{"formula": "SrZr2Pt2", "sg": "#139", "xc": "MS2", "remark": "doubtful: it includes the strain energy of another functional's geometry", "heat of formation [eV per atom]": -0.75}
{"formula": "Ag2ZnVTe4", "sg": "#82", "xc": "HSE", "heat of formation [eV per atom]": -0.32}
{"formula": "MgPb2SSe2", "sg": "#164", "xc": "LAK", "heat of formation [eV per atom]": -0.88}
{"formula": "Sr2GaBiO6", "sg": "#12", "xc": "HSE", "remark": "doubtful: it includes the strain energy of another functional's geometry", "heat of formation [eV per atom]": -2.02}
{"formula": "ordered MgZr0.5Ti0.5N2", "sg": "#10", "xc": "r²SCAN", "heat of formation [eV per atom]": -1.55}
{"formula": "SrRuCoAs2", "sg": "#119", "xc": "MACE-MPA-0 (machine-learned potential)", "heat of formation [eV per atom]": -0.63}
{"formula": "Na4CdN2", "sg": "#166", "xc": "r²SCAN", "heat of formation [eV per atom]": 0.09}
{"formula": "RhAl3", "sg": "#223", "xc": "r²SCAN", "heat of formation [eV per atom]": -0.64}
{"formula": "ZrCu3NiGa", "sg": "#160", "xc": "r²SCAN", "heat of formation [eV per atom]": -0.26}
{"formula": "Ta2Au", "sg": "#69", "xc": "RPA@r²SCAN", "heat of formation [eV per atom]": -0.08}
{"formula": "BiSbS2Br2", "sg": "P-1", "xc": "PET-OMAD-S+D3(BJ) (machine-learned potential)", "heat of formation [eV per atom]": -0.70}
{"formula": "Y3TaSe7", "sg": "#63", "xc": "GGA-PBEsol", "heat of formation [eV per atom]": -1.38}
{"formula": "MgBiSbF8", "sg": "#8", "xc": "vdW-DF2", "heat of formation [eV per atom]": -2.95}
{"formula": "CdAg6Al", "sg": "#123", "xc": "rev-vdW-DF2", "heat of formation [eV per atom]": -0.06}
{"formula": "Hg2Al", "sg": "Cmmm", "xc": "optB86b-vdW", "remark": "doubtful: it includes the strain energy of another functional's geometry", "heat of formation [eV per atom]": 0.14}
{"formula": "Y3LuAg2O4", "sg": "#38", "xc": "r²SCAN", "heat of formation [eV per atom]": -2.65}